Crystal	Symmetry	Method	Result
AgZnIn2	R-3m	DFT (r2SCAN)	mean Ag Bader volume 20.8 Å3; mean Zn Bader volume 18.0 Å3; mean In Bader volume 21.8 Å3
Sr3InAlSi2	Imm2	DFT (r2SCAN)	mean Sr Bader volume 21.9 Å3; mean In Bader volume 34.2 Å3; mean Al Bader volume 18.9 Å3; mean Si Bader volume 42.2 Å3
Mg3Fe3(AsO4)4	P21/c	r2SCAN+U	mean Mg Bader volume 5.1 Å3; mean Fe Bader volume 11.1 Å3; mean As Bader volume 7.7 Å3; mean O Bader volume 15.3 Å3
C9H16N2O3	P-1	r2SCAN+rVV10	mean C Bader volume 7.3 Å3; mean H Bader volume 6.1 Å3; mean O Bader volume 16.9 Å3; mean N Bader volume 11.3 Å3
Mg3Rh2Pt	P-3m1	DFT (r2SCAN)	mean Mg Bader volume 5.1 Å3; mean Rh Bader volume 23.7 Å3; mean Pt Bader volume 26.9 Å3
Ba6RhAu3	P21/c	DFT (r2SCAN)	mean Ba Bader volume 35.4 Å3; mean Rh Bader volume 40.5 Å3; mean Au Bader volume 48.0 Å3
LiNbAs2O7	P1	DFT (r2SCAN)	mean Li Bader volume 3.6 Å3; mean Nb Bader volume 9.5 Å3; mean As Bader volume 11.9 Å3; mean O Bader volume 15.5 Å3
Ba8Pd5Ag	I-4	DFT (r2SCAN)	mean Ba Bader volume 30.6 Å3; mean Pd Bader volume 39.7 Å3; mean Ag Bader volume 40.7 Å3
Sr4Bi3F17	P1	DFT (r2SCAN)	mean Sr Bader volume 16.3 Å3; mean Bi Bader volume 15.5 Å3; mean F Bader volume 13.6 Å3
YCuGa3	I-4m2	DFT (r2SCAN)	mean Y Bader volume 16.4 Å3; mean Cu Bader volume 15.9 Å3; mean Ga Bader volume 18.4 Å3
Ba6Ag5Ga	Immm	DFT (r2SCAN)	mean Ba Bader volume 30.2 Å3; mean Ag Bader volume 37.7 Å3; mean Ga Bader volume 39.1 Å3
CsVP2S7	C2	DFT (r2SCAN)	mean Cs Bader volume 39.1 Å3; mean V Bader volume 10.0 Å3; mean P Bader volume 10.3 Å3; mean S Bader volume 30.5 Å3
GaTi8N4	I4/m	DFT (r2SCAN)	mean Ga Bader volume 23.9 Å3; mean Ti Bader volume 11.6 Å3; mean N Bader volume 11.3 Å3
Sr2SnGe3	Pnma	DFT (r2SCAN)	mean Sr Bader volume 20.5 Å3; mean Sn Bader volume 28.2 Å3; mean Ge Bader volume 31.5 Å3
V3MoMn4	Pmmm	DFT (r2SCAN)	mean V Bader volume 11.8 Å3; mean Mo Bader volume 16.8 Å3; mean Mn Bader volume 14.3 Å3
MgTiPdPt	F-43m	DFT (r2SCAN)	mean Mg Bader volume 5.1 Å3; mean Ti Bader volume 9.8 Å3; mean Pd Bader volume 21.2 Å3; mean Pt Bader volume 26.1 Å3
Ni4AlSi	Pmc21	DFT (r2SCAN)	mean Ni Bader volume 12.5 Å3; mean Al Bader volume 5.0 Å3; mean Si Bader volume 10.6 Å3
CdZnO2	I-42d	DFT (r2SCAN)	mean Cd Bader volume 16.8 Å3; mean Zn Bader volume 10.8 Å3; mean O Bader volume 13.8 Å3
YZr2RhPt2Zn3	Amm2	DFT (r2SCAN)	mean Y Bader volume 14.3 Å3; mean Zr Bader volume 14.2 Å3; mean Rh Bader volume 21.0 Å3; mean Pt Bader volume 25.6 Å3; mean Zn Bader volume 15.3 Å3
BaSr3Zn3	R-3m	DFT (r2SCAN)	mean Ba Bader volume 42.4 Å3; mean Sr Bader volume 40.8 Å3; mean Zn Bader volume 39.4 Å3
CaCuZnGa2	I-4m2	DFT (r2SCAN)	mean Ca Bader volume 14.2 Å3; mean Cu Bader volume 17.5 Å3; mean Zn Bader volume 17.4 Å3; mean Ga Bader volume 20.9 Å3
Sr2CaLaPt	P4/mmm	DFT (r2SCAN)	mean Sr Bader volume 26.9 Å3; mean Ca Bader volume 61.2 Å3; mean La Bader volume 45.9 Å3; mean Pt Bader volume 48.5 Å3
CoPtZnGa	F-43m	DFT (r2SCAN)	mean Co Bader volume 11.8 Å3; mean Pt Bader volume 19.6 Å3; mean Zn Bader volume 10.5 Å3; mean Ga Bader volume 11.4 Å3
Ca2Rh4GaAs3	P-4m2	DFT (r2SCAN)	mean Ca Bader volume 13.2 Å3; mean Rh Bader volume 19.8 Å3; mean Ga Bader volume 14.4 Å3; mean As Bader volume 18.9 Å3
Ni3CuGa2	P4/mmm	DFT (r2SCAN)	mean Ni Bader volume 11.7 Å3; mean Cu Bader volume 11.2 Å3; mean Ga Bader volume 11.5 Å3
AsTe	Fm-3m	r2SCAN+rVV10	mean As Bader volume 22.5 Å3; mean Te Bader volume 28.2 Å3
C2H6O6Zn	P21/c	r2SCAN+rVV10	mean Zn Bader volume 8.8 Å3; mean H Bader volume 3.0 Å3; mean C Bader volume 6.2 Å3; mean O Bader volume 16.2 Å3
Co3Si	Pmmn	DFT (r2SCAN)	mean Co Bader volume 10.3 Å3; mean Si Bader volume 11.3 Å3
ZnInGa4	C2/m	DFT (r2SCAN)	mean Zn Bader volume 16.2 Å3; mean In Bader volume 23.5 Å3; mean Ga Bader volume 19.1 Å3
Sr2Ag4BiSb3	P-4m2	r2SCAN+rVV10	mean Sr Bader volume 21.1 Å3; mean Ag Bader volume 23.3 Å3; mean Bi Bader volume 31.0 Å3; mean Sb Bader volume 32.0 Å3
YScHf2As4	P2/m	DFT (r2SCAN)	mean Y Bader volume 14.8 Å3; mean Sc Bader volume 11.5 Å3; mean Hf Bader volume 14.3 Å3; mean As Bader volume 28.2 Å3
YCoRh2Ga4	R-3m	DFT (r2SCAN)	mean Y Bader volume 16.4 Å3; mean Co Bader volume 11.8 Å3; mean Rh Bader volume 19.7 Å3; mean Ga Bader volume 14.8 Å3